Computed values

the reaction (EtCp)* → cyclo[C(CHCH3)CHCHCHCH]* + H* on Ru(0001) was studied in harmonic transition-state theory on rev-vdW-DF2 (remark: this method missed its lab check on barriers), where its log10 k_fwd (s⁻¹) at 200 °C equals 12.1, its log10 k_fwd (s⁻¹) at 300 °C equals 12.3, its log10 k_fwd (s⁻¹) at 400 °C equals 12.4 and its log10 of the reverse rate coefficient in s⁻¹ per surface site at 300 °C, for unit coverages of the reacting species equals 6.3.
Within hybrid DFT (HSE06), polar o-HfO2 with 25% of the cations replaced by Ce (stress-free, one quasi-random Hf24Ce8O64 cell) (remark: not checked against measurements) is found to have a tr(ε_∞)/3 of 4.71.